Relaxed structures from a DFT study of Sn on La's site in La2O3 (P-3m1)

They can include metastable forms, forms that only their symmetry keeps from distorting, and reference structures, such as a clean host or a free molecule. Many lattices were held, and may come from another functional. Learned potentials proposed many of the starting structures, and made any amorphous part.

A supercell with the defect (47 La, 72 O and 1 Sn atoms, charge -2, net moment 1 μB), relaxed in HSE06:
120
Lattice="0 13.6321 0 11.8057 -6.816 0 0 -6.816 -12.254" pbc="T T T"
O 7.848 -0.004 -12.253
O 9.775 -10.165 -12.162
O 7.915 -6.832 -12.186
O 5.846 -3.416 -12.237
O 1.948 -3 -12.158
O 3.932 0.087 -12.229
O 1.999 3.319 -12.206
O 4.22 -7.024 -12.15
La 3.926 -4.501 -10.792
La 0.012 -4.446 -10.777
La 5.914 -1.138 -10.756
La 9.847 -1.147 -10.757
La 2.04 5.717 -10.809
La 9.794 -7.953 -10.724
La 5.898 -7.936 -10.715
La 7.876 -4.572 -10.733
La 1.975 -1.096 -10.694
La 0.044 2.271 -10.712
La 3.918 2.259 -10.697
La 7.877 2.277 -10.735
O 9.858 -5.662 -10.066
O 1.958 -5.622 -10.145
O 5.89 -5.634 -10.063
O 7.904 -2.293 -10.127
O 3.954 -2.243 -10.056
O 5.903 1.129 -10.065
O 9.885 1.137 -10.135
O 0.044 4.571 -10.145
O 7.855 -9.12 -10.042
O 11.784 -9.042 -10.04
O 1.974 1.181 -10.012
O 3.92 4.524 -10.046
O 5.984 -1.173 -8.367
O 1.982 5.78 -8.416
O 9.771 -7.959 -8.32
O 5.9 -7.924 -8.25
O -0.001 -4.51 -8.331
O 3.92 -4.516 -8.332
O 7.87 -4.544 -8.29
O 9.854 -1.136 -8.338
O 7.902 2.25 -8.297
O 1.964 -1.087 -8.193
O 0.022 2.286 -8.242
O 3.936 2.268 -8.199
La 5.875 -5.649 -7.651
La 7.909 -2.277 -7.669
La 9.866 1.132 -7.674
La 0.072 4.579 -7.672
La 1.97 8 -7.696
La 11.77 -9.04 -7.621
La 9.851 -5.696 -7.627
La 3.969 -2.22 -7.635
La 5.916 1.087 -7.639
La 7.846 4.523 -7.636
La 3.887 4.58 -7.642
La 1.977 1.17 -7.504
O 4.242 -0.154 -6.251
O 1.956 3.761 -6.294
O 11.531 -6.934 -6.183
O 0.001 6.847 -6.165
O 3.897 6.895 -6.159
O 7.86 -6.814 -6.076
O 1.943 -3.359 -6.078
O 5.91 -3.413 -6.128
O 9.861 -3.432 -6.08
O 7.925 -0.046 -6.148
O 5.938 3.392 -6.087
O 9.826 3.397 -6.123
O 2.009 1.179 -4.919
La 1.962 5.731 -4.654
La 9.809 -7.946 -4.615
La 7.852 -4.551 -4.617
La 3.917 -4.516 -4.617
La 1.93 -1.157 -4.552
La 5.927 -1.159 -4.64
La 9.847 -1.15 -4.609
La 4.029 2.318 -4.626
La 7.878 2.26 -4.61
La 11.795 2.277 -4.625
La 5.906 5.696 -4.613
La 11.753 -4.543 -4.548
O 7.913 -2.297 -3.956
O 3.934 -2.242 -3.963
O 5.936 1.101 -3.991
O 9.837 1.127 -3.954
O 0.02 4.555 -3.965
O 3.922 4.59 -4.024
O 1.958 8.011 -3.971
O 5.883 7.954 -3.959
O 9.796 -5.678 -3.931
O 7.827 4.516 -3.947
O 11.772 4.529 -3.948
O 4.038 2.34 -2.303
O 7.839 -4.548 -2.166
O 5.95 -1.153 -2.203
O 9.844 -1.121 -2.16
O 7.843 2.242 -2.153
O 11.785 2.264 -2.187
O 9.751 5.642 -2.176
O 1.979 5.743 -2.231
O 5.867 5.677 -2.164
O 3.946 9.1 -2.194
O 11.648 -4.415 -2.105
O 1.984 -1.304 -2.113
La 3.871 4.507 -1.553
La 9.774 -5.718 -1.528
La 3.996 -2.271 -1.497
La 7.89 -2.281 -1.514
Sn 1.455 0.854 -1.515
La 5.823 1.114 -1.542
La 9.831 1.139 -1.504
La 7.813 4.509 -1.52
La 11.732 4.514 -1.535
La 0.05 4.622 -1.498
La 1.974 7.99 -1.513
La 5.87 7.951 -1.505
O 11.699 6.754 -0.145
O 9.832 3.392 -0.032
O 0.026 6.878 -0.006
O 5.923 10.203 -0.007
